The adsorbed product of the step O-HfBr3* + H2O → O-HfBr2(OH)* + HBr (earlier: HfBr4 binds at O-H and loses Br as HBr) on α-cristobalite SiO2(101) with 4.9 Q³ silanols/nm² (adsorbed at an areal density of 0.61/nm²) was studied in r²SCAN on r²SCAN+rVV10 geometries (remark: the product may have lower forms), where its vacuum-level shift upon adsorption (vs. the adsorbate-free surface) equals 0.54 eV.
Within r²SCAN on r²SCAN+rVV10 geometries, the adsorbed product of the step Si-H* + MoO2Cl2 → Si-MoO2Cl* + HCl on Si(110), with one H on each top Si atom (coverage 0.80 per nm²) (remark: the product may have lower forms) is found to have a vacuum-level shift upon adsorption (vs. the adsorbate-free surface) of 0.40 eV.